First-principles data

Calculations on SnPdPr [P-62m] with r2SCAN meta-GGA yield an interband ε2 at 0.5 eV of 15, an interband ε2 at 0.75 eV of 20, an interband ε2 at 1 eV of 34, an interband ε2 at 1.25 eV of 30, an interband ε2 at 1.5 eV of 31 and an interband ε2 at 2 eV of 19.